Calculated properties

r2SCAN predicts that CrCo$_{2}$Ni$_{9}$ (space group #123) has an ε″ (interband, 0.5 eV) of 74, an ε″ (interband, 0.75 eV) of 79, an ε″ (interband, 1 eV) of 59, an ε″ (interband, 1.25 eV) of 51, an ε″ (interband, 1.5 eV) of 39 and an ε″ (interband, 2 eV) of 25.
r2SCAN gives Ir3GeB (space group P21/m) a Fermi-level density of states g(E$_{F}$) in the presence of SOC of 0.37 per eV per atom.
r2SCAN predicts that Y$_{2}$Ni$_{4}$GaSn$_{3}$ (space group #115) has an Y 4d PDOS per atom integrated over occupied states of 2.1, a mean energy of the filled yttrium 4d states measured from the Fermi level of -2.37 eV, a Ni 3d PDOS per atom integrated over occupied states of 8.9, a mean energy of the filled nickel 3d states measured from the Fermi level of -1.83 eV, a Ga 4s PDOS per atom integrated over occupied states of 1.2 and a mean energy of the filled gallium 4s states measured from the Fermi level of -6.65 eV.
r2SCAN gives Ba$_{5}$Rh$_{2}$Zn$_{5}$ (space group #12) a 46 component of the elastic stiffness tensor in Voigt notation of 2.4 GPa.